Calculated properties

La2PdGa(110) slab (P4/mmm), 10.3-Å-thick slab
functional: hybrid DFT (HSE06)
calculated band gap: 0.00 eV

Rh2AgGa2 (P4/mbm)
functional: DFT-PBEsol
lowest optical phonon at the zone centre (negative if imaginary): 33.51 cm⁻¹

CaCo2Si2, (100) film, about 10 Å thick, with Pd for the outermost Co
functional: hybrid DFT (HSE06)
calculated band gap: 0.00 eV

Ti4VN4 (I4/m)
functional: DFT-PBEsol
volume: 10.0 Å³/atom

La2Zn4GaAl3 (P-4m2), neutral Al vacancy (5-fold site), 30-atom cell
functional: DFT (r2SCAN)
mean outward shift of the defect site's first shell of neighbours: -0.205 Å
largest shift of a host atom: 0.256 Å

CaZr4Zn5(110) slab (P4/mmm), 4.7-Å-thick slab
functional: DFT (r2SCAN)
surface energy: 1.51 J/m2

Sc3SbSe2 (C2/c), Te substituting for Se (site 1 of 2), substitution level 1/12
functional: optB88-vdW
density of states within about 0.4 eV of the Fermi level: 0.591 states/eV per atom

Sn8Si7C (P1)
functional: hybrid DFT (HSE06)
density of states within about 0.4 eV of the Fermi level: 0.088 states/eV per atom

CaPt4Ag (F-43m), neutral Ag on the Pt site, periodic cell with 24 atoms
functional: DFT (r2SCAN)
mean outward shift of the defect site's first shell of neighbours: 0.041 Å
largest shift of a host atom: 0.067 Å

Ca2AgIn5 (I4/mmm), neutral native In interstitial, 32-atom cell, chemical potentials of the pure elements
functional: rev-vdW-DF2
remark: doubtful: it includes the strain energy of another functional's geometry
formation energy: -0.11 eV

Li2PbF6 (R3), neutral F vacancy defect (site 1 of 2), periodic cell with 36 atoms
functional: RS-DDH
calculated gap between filled and empty levels: 3.987 eV
net spin moment of the cell: 1 μB
largest spin moment on one atom: 0.204 μB

RuPtAl4 (R-3m), neutral Ru on the Al site (4-fold site), periodic cell with 24 atoms
functional: DFT (LDA)
density of states within about 0.4 eV of the Fermi level: 0.527 states/eV per atom

antifluorite Mg2C
functional: PBEsol+D3(BJ)
calculated band gap: 0.83 eV

delta′-Ti2N(101) slab, 11.2-Å-thick slab
functional: DFT (LDA)
density of states within about 0.2 eV of the Fermi level: 0.772 states/eV per atom

Pb4SnSe2Te3 (Imm2), (010) surface, 9.5 Å film
functional: DFT (r2SCAN)
electron affinity: 3.66 eV

Ni3P (P1), S substituting for P, substitution level 1/8
functional: DFT-PBEsol
remark: doubtful: the average over energy may be far from the value at the Fermi level itself, and can even change the other way
density of states within about 0.4 eV of the Fermi level: 0.651 states/eV per atom

SrTiO3(010) slab (P2_1/m), 3.8-Å-thick slab
functional: DFT (r2SCAN)
electron affinity: 1.42 eV
lab value: SrTiO3 (perovskite, Pm-3m): electron affinity 4.1 eV

ordered Sc0.25In0.5Al0.25N(11-20) slab (R3m), 7.9-Å-thick slab
functional: vdW-DF3-opt2
remark: doubtful: it includes the strain energy of another functional's geometry
surface energy: 2.09 J/m2

bct Sn (I4/mmm), (001) surface, 11.8 Å film
functional: WC
work function: 4.12 eV
lab value: Sn (I41/amd): work function 4.38 eV (average of many determinations)

Cu3SbTe4 (Pmn2_1)
functional: SCAN+rVV10
density of states within about 0.4 eV of the Fermi level: 0.392 states/eV per atom

AuCuIn4 (P4/mmm)
functional: mBEEF
volume: 22.0 Å³/atom

Rh2Ga5 (P-1), neutral Ga vacancy defect (9-fold site), Rh-rich environment, 28 atoms per supercell
functional: hybrid DFT (HSE06)
remark: doubtful: it includes the strain energy of another functional's geometry
formation energy: 0.94 eV

Y3AlO (Pm-3m), Ta substituting for Y, substitution level 1/24
functional: r²SCAN+D3(BJ)-ATM
density of states within about 0.4 eV of the Fermi level: 0.545 states/eV per atom

Sr2IrZn(11-20) slab (R3m), 15.1-Å-thick slab
functional: hybrid DFT (HSE06)
calculated band gap: 0.00 eV